When an O atom (bonded to 3 Ga; 3.66 Å from the defect) at an O vacancy holding two H (charge +2; as one H on metal and a hydroxyl; the missing O was bonded to 2 In and 1 Ga; nearest metals Ga at 1.8 Å, In at 2.1 Å, In at 3.0 Å, Ga at 3.7 Å and Ga at 3.7 Å) in amorphous InGaZnO₄ (a-InGaZnO₄) is calculated with HSE06 on r²SCAN geometries (remark: such values missed their lab check; a learned potential made the glass), the ¹⁷O C_Q is 5.07 MHz.

When an O atom (bonded to 1 In and 3 Zn at 1.95 to 2.15 Å) in In-Zn-O in the amorphous phase (In:Zn at. ratio 1:3) (defect-free, melt-quenched sample 2) is calculated with LAK on r²SCAN geometries (remark: such values missed their lab check; a learned potential made the glass), the ¹⁷O C_Q is 2.71 MHz.